First-principles data

Boltzmann equation in the hybrid HSE06 run on indium disilicate in P2₁/c, temperature: 300 finished: mean phonon thermal conductivity at 300 K from Boltzmann transport with the HSE06 hybrid functional = 6.21 W/m·K, lattice contribution to the thermal conductivity at 300 K, minimized over direction (Boltzmann equation, HSE06 hybrid functional) = 5.33 W/m·K, ratio of maximum to minimum directional lattice thermal conductivity at 300 K from the Boltzmann transport equation with HSE06 = 1.39, average phonon linewidth as a percentage of frequency at 300 K from a BTE calculation at the HSE06 level = 1.72 %, off-diagonal fraction κOD/κL at 300 K from phonon Boltzmann transport at the HSE06 level = 4.61 %
r²SCAN+rVV10 run on ordered Mg₀.₇₅Cd₀.₂₅Te in P-43m finished: crystallographic density Dx = 4.29 g/cm³, energy above the convex hull of competing phases = 2 meV per atom, cohesive energy of the solid = 3.00 eV/atom
r²SCAN+rVV10 run on InCd₂CuSe₄ in I-42m finished: heat of formation = -0.62 eV/atom
r²SCAN+rVV10 run on HfSc₃O(001) slab in P4/mmm finished: surface formation energy = 1.47 J/m2
r²SCAN+rVV10 run on CsBaBr3 in R3c finished: volume per atom = 45.4 Å^3/atom
Boltzmann equation in PET-MAD, on a structure that the potential relaxed and DFT didn't run on Li4Sn3O8 in R-3m, temperature: 300 finished: mean ratio of phonon linewidth to phonon frequency at 300 K from the Boltzmann equation with MLIP force constants = 19.43 %
r²SCAN0 run on potassium fluorohafnate in P-3m1 finished: heat of formation = -3.77 eV/atom
r²SCAN+rVV10 run on Sc4Bi3Se in Cmmm finished: shear modulus of elasticity = 42 GPa, elastic modulus = 105 GPa
HSE06+D3 run on germanium(IV) sulfide in P6₃mc finished: theoretical direct gap Eg^dir = 1.72 eV, crystallographic density Dx = 4.04 g/cm³, energy above the convex hull of competing phases = 94 meV per atom [observed: GeS2 (orthorhombic, Fdd2): density = 3.01 g/cm³]
DFT (r2SCAN) run on indium monoxide(101) slab in I4/mmm finished: surface formation energy = 0.68 J/m2
hybrid DFT (HSE06) run on ordered Mg₀.₂₅Cd₀.₇₅Se in P-43m finished: lattice thermal conductivity along the most conductive direction at 300 K from the Boltzmann transport equation with HSE06 = 6.32 W/m·K
ensemble Monte Carlo (on r²SCAN's valleys corrected by HSE06, with an input set by hand) run on Ca2AgGaTe4 in I-42m, bands: hse06, direction: fastest, kelvin: 300, field: 20, length: 50, mass: 0.35 (remark: with an input chosen by hand, with the atoms held under strain) finished: longitudinal electron mobility (∥ E, Monte Carlo) = 140 cm² V⁻¹ s⁻¹
DFT (r2SCAN) run on Sc3As2Te in I4/mmm finished: shear modulus of elasticity = 55 GPa, elastic modulus = 135 GPa
Boltzmann equation in r²SCAN run on GaSiO₃ in P-31m finished: max/min LTC anisotropy at 300 K (DFT-r2SCAN + BTE) = 1.66, 300 K lattice thermal conductivity (LTC) in the lowest-κ direction from r2SCAN Boltzmann transport calculations = 30.01 W/m·K, r2SCAN average phonon linewidth-to-frequency ratio at 300 K = 0.7 %, κl,avg (300 K, phonon BTE, r2SCAN) = 43.14 W/m·K
HSE06+D3 run on K3P in P63/mmc finished: theoretical direct gap Eg^dir = 1.10 eV, crystallographic density Dx = 1.91 g/cm³, energy above the convex hull of competing phases = -47 meV per atom
DFT (r2SCAN) run on Al₄MgCa in F-43m finished: volume per atom = 19.9 Å^3/atom